DFT (PBEsol) predicts that chalcopyrite BeSiN2 (I-42d) (temperature: 300) has a maximum directional κ_lat at room temperature from the phonon BTE with PBEsol force constants of 208.05 W/(m·K), a PBEsol-BTE mean phonon thermal conductivity at room temperature neglecting phonon-isotope scattering of 193.18 W/(m·K), a four-phonon scattering fraction for heat-carrying phonons at room temperature (BTE, PBEsol) of 2.0 %, a MFP above which phonons contribute half of κL at room temperature from the Boltzmann transport equation with PBEsol of 191.4 nm, a phonon thermal conductivity in the a direction at room temperature from the BTE with PBEsol force constants of 173.01 W/(m·K) and a κL along b at room temperature (BTE, PBEsol) of 173.01 W/(m·K).
DFT (PBEsol) gives ordered Cd0.5Zn0.5Sb (P2_1/c) (temperature: 300) a maximum directional κ_lat at room temperature from the phonon BTE with PBEsol force constants of 0.97 W/(m·K), a PBEsol-BTE mean phonon thermal conductivity at room temperature neglecting phonon-isotope scattering of 0.84 W/(m·K), a four-phonon scattering fraction for heat-carrying phonons at room temperature (BTE, PBEsol) of 19.7 %, a MFP above which phonons contribute half of κL at room temperature from the Boltzmann transport equation with PBEsol of 45.1 nm, a phonon thermal conductivity in the a direction at room temperature from the BTE with PBEsol force constants of 0.83 W/(m·K) and a κL along b at room temperature (BTE, PBEsol) of 0.76 W/(m·K).
DFT (PBEsol) gives ordered Ga0.5Al1.5O3 (Cm) (temperature: 300, grain: 20) a maximum directional κ_lat at room temperature from the phonon BTE with PBEsol force constants of 32.72 W/(m·K), a PBEsol-BTE mean phonon thermal conductivity at room temperature neglecting phonon-isotope scattering of 23.69 W/(m·K), a four-phonon scattering fraction for heat-carrying phonons at room temperature (BTE, PBEsol) of 3.2 %, a MFP above which phonons contribute half of κL at room temperature from the Boltzmann transport equation with PBEsol of 60.1 nm, a phonon thermal conductivity in the a direction at room temperature from the BTE with PBEsol force constants of 16.47 W/(m·K) and a κL along b at room temperature (BTE, PBEsol) of 32.72 W/(m·K).